Formula & Space group & Functional & Result \\
\hline
orthorhombic C₇H₇CuINO & P2₁2₁2₁, orthorhombic & r2SCAN+rVV10 & principal EFG component Vzz at the N site -7.16 ×10²¹ V/m²; quadrupole asymmetry parameter for nitrogen 0.34; absolute value of the nuclear quadrupole coupling constant of nitrogen 3.54 MHz; maximum nitrogen nuclear quadrupole resonance (NQR) frequency 2.95 MHz; principal EFG component Vzz at the Cu site -5.38 ×10²¹ V/m²; quadrupole asymmetry parameter for copper 0.44 \\
orthorhombic calcium zinc oxysulfide (CaZnOS) & Cmc2₁, orthorhombic & r²SCAN & principal EFG component Vzz at the Ca site -3.48 ×10²¹ V/m²; quadrupole asymmetry parameter for calcium 0.71; absolute value of the nuclear quadrupole coupling constant of calcium 3.44 MHz; maximum calcium nuclear quadrupole resonance (NQR) frequency 0.698 MHz; principal EFG component Vzz at the Zn site -5.81 ×10²¹ V/m²; quadrupole asymmetry parameter for zinc 0.48 \\
triclinic C₁₄H₁₃IN₂PdS & P1̄, triclinic & r2SCAN+rVV10 & principal EFG component Vzz at the S site -21.0 ×10²¹ V/m²; quadrupole asymmetry parameter for sulfur 0.69; absolute value of the nuclear quadrupole coupling constant of sulfur 35.3 MHz; maximum sulfur nuclear quadrupole resonance (NQR) frequency 19.0 MHz; principal EFG component Vzz at the I site 45.0 ×10²¹ V/m²; quadrupole asymmetry parameter for iodine 0.33 \\
monoclinic Nb2 P2 V3 & C2/m, monoclinic & r²SCAN & principal EFG component Vzz at the Nb site 5.45 ×10²¹ V/m²; quadrupole asymmetry parameter for niobium 0.98; absolute value of the nuclear quadrupole coupling constant of niobium 42.1 MHz; maximum niobium nuclear quadrupole resonance (NQR) frequency 6.45 MHz; principal EFG component Vzz at the P site 2.22 ×10²¹ V/m²; quadrupole asymmetry parameter for phosphorus 0.43 \\
rhombohedral Br1 Cl1 N2 Sr4 & R3̄m, rhombohedral & r²SCAN & principal EFG component Vzz at the N site 1.09 ×10²¹ V/m²; quadrupole asymmetry parameter for nitrogen 0.00; absolute value of the nuclear quadrupole coupling constant of nitrogen 0.537 MHz; maximum nitrogen nuclear quadrupole resonance (NQR) frequency 0.403 MHz; principal EFG component Vzz at the Br site 7.36 ×10²¹ V/m²; quadrupole asymmetry parameter for bromine 0.00 \\
monoclinic Cl2 Ni5 O12 Te4 & C2/c, monoclinic & r2SCAN+U+rVV10 & principal EFG component Vzz at the Cl site -6.38 ×10²¹ V/m²; quadrupole asymmetry parameter for chlorine 0.84; absolute value of the nuclear quadrupole coupling constant of chlorine 12.6 MHz; maximum chlorine nuclear quadrupole resonance (NQR) frequency 7.00 MHz \\
KLiSr2Cl6 & R3 & r2SCAN+rVV10 & principal EFG component Vzz at the K site 1.01 ×10²¹ V/m²; quadrupole asymmetry parameter for potassium 0.00; absolute value of the nuclear quadrupole coupling constant of potassium 1.48 MHz; maximum potassium nuclear quadrupole resonance (NQR) frequency 0.738 MHz; principal EFG component Vzz at the Li site 0.00 ×10²¹ V/m² \\
orthorhombic Ir3 Ti2 V1 & Pmmm, orthorhombic & r²SCAN & principal EFG component Vzz at the Ti site -0.90 ×10²¹ V/m²; quadrupole asymmetry parameter for titanium 0.47; absolute value of the nuclear quadrupole coupling constant of titanium 5.40 MHz; maximum titanium nuclear quadrupole resonance (NQR) frequency 1.13 MHz; principal EFG component Vzz at the V site 1.16 ×10²¹ V/m²; quadrupole asymmetry parameter for vanadium 0.66 \\
Eu2YbTaO6 & C2/m & r²SCAN & principal EFG component Vzz at the Eu site -13.7 ×10²¹ V/m²; quadrupole asymmetry parameter for europium 0.62; absolute value of the nuclear quadrupole coupling constant of europium 299 MHz; maximum europium nuclear quadrupole resonance (NQR) frequency 84.1 MHz; principal EFG component Vzz at the Ta site -4.86 ×10²¹ V/m²; quadrupole asymmetry parameter for tantalum 0.53 \\
orthorhombic Ag1 K2 P1 & Cmcm, orthorhombic & r2SCAN+rVV10 & principal EFG component Vzz at the K site -1.28 ×10²¹ V/m²; quadrupole asymmetry parameter for potassium 0.10; absolute value of the nuclear quadrupole coupling constant of potassium 1.86 MHz; maximum potassium nuclear quadrupole resonance (NQR) frequency 0.931 MHz; principal EFG component Vzz at the Ag site -22.8 ×10²¹ V/m²; quadrupole asymmetry parameter for silver 0.19 \\
cubic Ag1 F6 Li1 Rb2 & Fm3̄m, cubic & r²SCAN & principal EFG component Vzz at the Rb site -0.005 ×10²¹ V/m²; quadrupole asymmetry parameter for rubidium 0.00; absolute value of the nuclear quadrupole coupling constant of rubidium 0.017 MHz; maximum rubidium nuclear quadrupole resonance (NQR) frequency 0.008 MHz; principal EFG component Vzz at the Li site 0.00 ×10²¹ V/m²; principal EFG component Vzz at the Ag site 0.014 ×10²¹ V/m² \\
monoclinic Au3 In1 Mg1 & P2₁/m, monoclinic & r²SCAN & principal EFG component Vzz at the Mg site 1.24 ×10²¹ V/m²; quadrupole asymmetry parameter for magnesium 0.14; absolute value of the nuclear quadrupole coupling constant of magnesium 5.98 MHz; maximum magnesium nuclear quadrupole resonance (NQR) frequency 1.79 MHz; principal EFG component Vzz at the In site -4.71 ×10²¹ V/m²; quadrupole asymmetry parameter for indium 0.56 \\
trigonal Ca1 Mg2 Sb2 & P3̄m1, trigonal & r2SCAN+rVV10 & principal EFG component Vzz at the Ca site 0.015 ×10²¹ V/m²; quadrupole asymmetry parameter for calcium 0.00; absolute value of the nuclear quadrupole coupling constant of calcium 0.015 MHz; maximum calcium nuclear quadrupole resonance (NQR) frequency 0.003 MHz; principal EFG component Vzz at the Mg site 0.074 ×10²¹ V/m²; quadrupole asymmetry parameter for magnesium 0.00 \\
tetragonal I3 Na7 O2 & I4/mmm, tetragonal & r²SCAN & principal EFG component Vzz at the O site -0.118 ×10²¹ V/m²; quadrupole asymmetry parameter for oxygen 0.00; absolute value of the nuclear quadrupole coupling constant of oxygen 0.073 MHz; maximum oxygen nuclear quadrupole resonance (NQR) frequency 0.022 MHz \\
orthorhombic Cr1 W1 Zr1 & Imma, orthorhombic & r²SCAN & principal EFG component Vzz at the Cr site -2.50 ×10²¹ V/m²; quadrupole asymmetry parameter for chromium 0.60; absolute value of the nuclear quadrupole coupling constant of chromium 9.06 MHz; maximum chromium nuclear quadrupole resonance (NQR) frequency 4.80 MHz \\
tetragonal As2 Pd7 Zn1 & I4/mmm, tetragonal & r²SCAN & principal EFG component Vzz at the Zn site -0.36 ×10²¹ V/m²; quadrupole asymmetry parameter for zinc 0.00; absolute value of the nuclear quadrupole coupling constant of zinc 1.06 MHz; maximum zinc nuclear quadrupole resonance (NQR) frequency 0.319 MHz; principal EFG component Vzz at the As site -2.42 ×10²¹ V/m²; quadrupole asymmetry parameter for arsenic 0.00 \\
hexagonal B2 Mn3 Sc1 & P6/mmm, hexagonal & r²SCAN & principal EFG component Vzz at the Sc site -0.64 ×10²¹ V/m²; quadrupole asymmetry parameter for scandium 0.00; absolute value of the nuclear quadrupole coupling constant of scandium 3.39 MHz; maximum scandium nuclear quadrupole resonance (NQR) frequency 0.726 MHz; principal EFG component Vzz at the Mn site -6.93 ×10²¹ V/m²; quadrupole asymmetry parameter for manganese 0.09 \\
orthorhombic Ca7 Ge3 N2 & Cmmm, orthorhombic & r²SCAN & principal EFG component Vzz at the N site 0.71 ×10²¹ V/m²; quadrupole asymmetry parameter for nitrogen 0.08; absolute value of the nuclear quadrupole coupling constant of nitrogen 0.350 MHz; maximum nitrogen nuclear quadrupole resonance (NQR) frequency 0.269 MHz \\
monoclinic C3 Sc2 Si3 V4 & C2/c, monoclinic & r²SCAN & principal EFG component Vzz at the Sc site -0.80 ×10²¹ V/m²; quadrupole asymmetry parameter for scandium 0.44; absolute value of the nuclear quadrupole coupling constant of scandium 4.26 MHz; maximum scandium nuclear quadrupole resonance (NQR) frequency 0.895 MHz \\
tetragonal Ba1 In6 Rh1 & P4/mmm, tetragonal & r²SCAN & principal EFG component Vzz at the Ba site 5.82 ×10²¹ V/m²; quadrupole asymmetry parameter for barium 0.00; absolute value of the nuclear quadrupole coupling constant of barium 33.2 MHz; maximum barium nuclear quadrupole resonance (NQR) frequency 16.6 MHz; principal EFG component Vzz at the Rh site -1.01 ×10²¹ V/m²; quadrupole asymmetry parameter for rhodium 0.00 \\
tetragonal Cu1 Ga5 Rh4 & P4/mmm, tetragonal & r²SCAN & principal EFG component Vzz at the Cu site -1.07 ×10²¹ V/m²; quadrupole asymmetry parameter for copper 0.00; absolute value of the nuclear quadrupole coupling constant of copper 5.68 MHz; maximum copper nuclear quadrupole resonance (NQR) frequency 2.84 MHz \\
tetragonal Ba1 Cd2 Mg6 & P4/mmm, tetragonal & r²SCAN & principal EFG component Vzz at the Ba site 3.55 ×10²¹ V/m²; quadrupole asymmetry parameter for barium 0.00; absolute value of the nuclear quadrupole coupling constant of barium 20.2 MHz; maximum barium nuclear quadrupole resonance (NQR) frequency 10.1 MHz; principal EFG component Vzz at the Cd site -2.18 ×10²¹ V/m²; quadrupole asymmetry parameter for cadmium 0.00 \\
KNaAs2O6 & C2/c & r²SCAN & principal EFG component Vzz at the K site 1.20 ×10²¹ V/m²; quadrupole asymmetry parameter for potassium 0.49; absolute value of the nuclear quadrupole coupling constant of potassium 1.75 MHz; maximum potassium nuclear quadrupole resonance (NQR) frequency 0.909 MHz; principal EFG component Vzz at the Na site -1.84 ×10²¹ V/m²; quadrupole asymmetry parameter for sodium 0.20 \\
cubic Ag3 P6 Si3 Sn2 & I4̄3m, cubic & r²SCAN & principal EFG component Vzz at the Ag site 6.05 ×10²¹ V/m²; quadrupole asymmetry parameter for silver 0.90; principal EFG component Vzz at the Sn site -13.5 ×10²¹ V/m²; quadrupole asymmetry parameter for tin 0.00; principal EFG component Vzz at the Si site -0.055 ×10²¹ V/m²; quadrupole asymmetry parameter for silicon 0.00 \\
orthorhombic Ni1 Ru1 Y2 & Amm2, orthorhombic & r²SCAN & principal EFG component Vzz at the Ni site -1.53 ×10²¹ V/m²; quadrupole asymmetry parameter for nickel 0.08; absolute value of the nuclear quadrupole coupling constant of nickel 6.01 MHz; maximum nickel nuclear quadrupole resonance (NQR) frequency 3.01 MHz; principal EFG component Vzz at the Ru site -3.62 ×10²¹ V/m²; quadrupole asymmetry parameter for ruthenium 0.80 \\
monoclinic Cu2 In1 O6 Ru1 & C2/c, monoclinic & r2SCAN+U & principal EFG component Vzz at the Cu site -17.8 ×10²¹ V/m²; quadrupole asymmetry parameter for copper 0.47; absolute value of the nuclear quadrupole coupling constant of copper 94.7 MHz; maximum copper nuclear quadrupole resonance (NQR) frequency 49.1 MHz; principal EFG component Vzz at the In site 8.27 ×10²¹ V/m²; quadrupole asymmetry parameter for indium 0.04 \\
tetragonal Ba5 P1 & P4/mmm, tetragonal & r²SCAN & principal EFG component Vzz at the P site 1.78 ×10²¹ V/m²; quadrupole asymmetry parameter for phosphorus 0.00 \\
tetragonal Ba2 Pt3 Si4 Zn1 & P4̄m2, tetragonal & r²SCAN & principal EFG component Vzz at the Ba site 4.04 ×10²¹ V/m²; quadrupole asymmetry parameter for barium 0.83; absolute value of the nuclear quadrupole coupling constant of barium 23.0 MHz; maximum barium nuclear quadrupole resonance (NQR) frequency 12.8 MHz; principal EFG component Vzz at the Zn site -1.53 ×10²¹ V/m²; quadrupole asymmetry parameter for zinc 0.00 \\
orthorhombic Ag3 Ba1 Ga1 & Imma, orthorhombic & r²SCAN & principal EFG component Vzz at the Ba site 3.20 ×10²¹ V/m²; quadrupole asymmetry parameter for barium 0.96; absolute value of the nuclear quadrupole coupling constant of barium 18.3 MHz; maximum barium nuclear quadrupole resonance (NQR) frequency 10.5 MHz; principal EFG component Vzz at the Ga site 4.23 ×10²¹ V/m²; quadrupole asymmetry parameter for gallium 0.30 \\
tetragonal Ga2 Sc1 & I4₁/amd, tetragonal & r²SCAN & principal EFG component Vzz at the Sc site -0.60 ×10²¹ V/m²; quadrupole asymmetry parameter for scandium 0.30; absolute value of the nuclear quadrupole coupling constant of scandium 3.20 MHz; maximum scandium nuclear quadrupole resonance (NQR) frequency 0.679 MHz \\
rhombohedral Cs3 Ir2 O6 & R3̄, rhombohedral & r²SCAN & principal EFG component Vzz at the Cs site -14.0 ×10²¹ V/m²; quadrupole asymmetry parameter for cesium 0.61; absolute value of the nuclear quadrupole coupling constant of cesium 1.16 MHz; maximum cesium nuclear quadrupole resonance (NQR) frequency 0.239 MHz \\
Li2GaBO4 & I-4 & r²SCAN & principal EFG component Vzz at the Ga site -0.53 ×10²¹ V/m²; quadrupole asymmetry parameter for gallium 0.00; absolute value of the nuclear quadrupole coupling constant of gallium 2.19 MHz; maximum gallium nuclear quadrupole resonance (NQR) frequency 1.10 MHz; principal EFG component Vzz at the B site 0.025 ×10²¹ V/m²; quadrupole asymmetry parameter for boron 0.00 \\